Calculations on the band of the antisymmetric Hf-Cl stretch of Cl bonded to Hf (one mode per cell) at the reacting site after the step O-H* + HfCl4 → O-HfCl3* + HCl on amorphous SiO2 surface model (OH coverage = 4.1 nm⁻²) (1.5 nm² per periodic cell) with r2SCAN+rVV10 (remark: one small patch, and a learned potential made the glass; the product may have lower forms) yield a mean internuclear distance r of the bonds taking part in the stretch of 2.391 Å and a bond-parallel Cartesian force constant k_∥ between the two bonded atoms of 9.9 eV/Å². With r2SCAN+rVV10, we obtain for the band of the symmetric Mo-Cl stretch of Cl bonded to three Mo (mixed with the symmetric W-Cl stretch of Cl bonded to Mo and W; one mode per cell) at the reacting site after the step WCl5 → WCl4* + Cl* on clean (110) surface of molybdenum (1.1 nm² per periodic cell) (remark: the product may have lower forms) a mean internuclear distance r of the bonds taking part in the stretch of 2.493 Å, a bond-parallel Cartesian force constant k_∥ between the two bonded atoms of 5.4 eV/Å² and a weight of the assigned motion in the band of 69 %.